DFT results

PBEsol on HSE06 geometries predicts that a Si dangling bond (backed by two N and one O) with added OH (charge 0; 4.2 Å into the amorphous Si4O5N2 from the interface; nearest its centre are O at 0.5 Å, H at 1.0 Å and Si at 1.3 Å) in a stack of Si4O5N2 layer on the (001) surface of silicon (remark: atoms' shifts narrowly missed their lab check; one small model of the interface) has a defect-induced Si 2p BE shift in the initial-state approximation (one atom, 4.0 Å from the defect center) of 0.00 eV.
PBEsol on HSE06 geometries predicts that an N vacancy (charge +1; 6.2 Å into the amorphous Si3N4 from the interface; nearest its centre are Si at 1.6 Å, Si at 1.7 Å and N at 2.4 Å) in a stack of SiO2/Si3N4 (remark: atoms' shifts narrowly missed their lab check; one small model of the interface) has a defect-induced Si 2p BE shift in the initial-state approximation (one atom, 1.6 Å from the defect center) of 0.77 eV, a defect-induced Si 2p BE shift in the initial-state approximation (one atom, 1.7 Å from the defect center) of 0.35 eV, a defect-induced ΔEB(N 1s) (initial state, one atom 2.4 Å from the defect center, lower of 2 distinct values there) of 0.62 eV, a defect-induced N 1s XPS binding energy shift in the initial-state approximation for the one atom of the higher-valued of 2 types located 2.4 Å from the center of the defect of 1.26 eV, a defect-induced Si 2p BE shift in the initial-state approximation (one atom, 2.7 Å from the defect center) of 0.80 eV and a defect-induced N 1s BE shift in the initial-state approximation (one atom, 2.7 Å from the defect center) of 0.72 eV.
PBEsol on HSE06 geometries gives a Si dangling bond (backed by two Si and one O) with B in place of the Si (charge 0; 1.0 Å into the Si from the Si/SiO2 interface at the channel's upper face; nearest its centre are B at 0.0 Å, O at 1.4 Å and Si at 2.1 Å) in a stack of HfO2/SiO2 on Si(001) (remark: atoms' shifts narrowly missed their lab check; one small model of the interface) a defect-induced ΔEB(Si 2p) (initial state, one atom 3.7 Å from the defect center, lower of 2 distinct values there) of -0.02 eV, a defect-induced Si 2p XPS binding energy shift in the initial-state approximation for the one atom of the higher-valued of 2 types located 3.7 Å from the center of the defect of 0.04 eV, a defect-induced O 1s BE shift in the initial-state approximation (one atom, 3.8 Å from the defect center) of 0.00 eV, a defect-induced Si 2p XPS binding energy shift in the initial-state approximation, averaged over 5 atoms located 3.8 Å from the center of the defect of -0.01 eV and a defect-induced Si 2p BE shift in the initial-state approximation (one atom, 3.9 Å from the defect center) of -0.02 eV.
PBEsol on HSE06 geometries gives a Si vacancy with added 4 H (charge 0; 3.4 Å into the Si from the interface; nearest its centre are H at 1.1 Å, H at 1.2 Å and H at 1.2 Å) in a stack of SiO2 film on the Si(001) substrate in model 3 (remark: atoms' shifts narrowly missed their lab check; one small model of the interface) a defect-induced Si 2p BE shift in the initial-state approximation (one atom, 2.5 Å from the defect center) of -0.29 eV, a defect-induced Si 2p BE shift in the initial-state approximation (one atom, 2.6 Å from the defect center) of -0.29 eV, a defect-induced Si 2p XPS binding energy shift in the initial-state approximation, averaged over 2 atoms located 2.7 Å from the center of the defect of -0.35 eV, a defect-induced Si 2p BE shift in the initial-state approximation (one atom, 3.7 Å from the defect center) of 0.00 eV, a defect-induced Si 2p BE shift in the initial-state approximation (one atom, 3.8 Å from the defect center) of 0.00 eV and a defect-induced Si 2p XPS binding energy shift in the initial-state approximation, averaged over 3 atoms located 3.9 Å from the center of the defect of -0.03 eV.
PBEsol on HSE06 geometries predicts that a Si vacancy with added 2 H (charge -1; spin moment 1 μB; 2.1 Å into the 4H-SiC from the interface; nearest its centre are H at 0.9 Å, H at 0.9 Å and C at 1.8 Å) in a stack of SiO2-covered 4H-SiC(11-20) (remark: atoms' shifts narrowly missed their lab check; one small model of the interface) has an initial-state Si 2p core-level shift (CLS) in binding energy due to the defect for a single atom at 3.2 Å from its centre (highest in value of 3 inequivalent sites there) of -0.54 eV, a defect-induced O 1s BE shift in the initial-state approximation (one atom, 3.3 Å from the defect center) of -0.53 eV, a defect-induced Si 2p BE shift in the initial-state approximation (one atom, 3.3 Å from the defect center) of -0.63 eV and a defect-induced C 1s BE shift in the initial-state approximation (one atom, 3.7 Å from the defect center) of -0.45 eV.
PBEsol on HSE06 geometries gives a Ge vacancy (charge -1; spin moment 1 μB; 2.1 Å into the Si0.75Ge0.25 from the interface; nearest its centre are Si at 0.8 Å, Si at 2.1 Å and O at 2.2 Å) in a stack of film of SiO2 on (001) Si0.75Ge0.25 fully strained to Si (remark: atoms' shifts narrowly missed their lab check; one small model of the interface; the alloy is an ordered stand-in) a defect-induced ΔEB(Si 2p) (initial state, one atom 4.1 Å from the defect center, lower of 2 distinct values there) of -0.36 eV and a defect-induced Si 2p XPS binding energy shift in the initial-state approximation for the one atom of the higher-valued of 2 types located 4.1 Å from the center of the defect of -0.25 eV.